Simulation summary

Crystal & Case & Functional & Remark & Activation energy of the vacancy hop relative to that of Nb itself (difference in barriers minus vacancy binding) [eV] \\
\hline
V substituting for Nb in amorphous Ni$_{60}$Nb$_{40}$ & mean across local environments, one per site & r²SCAN & this method missed its lab check; a learned potential made the glass; only 2 sites gave a value; sites were chosen for an easy hop of the host's atom & 0.10 \\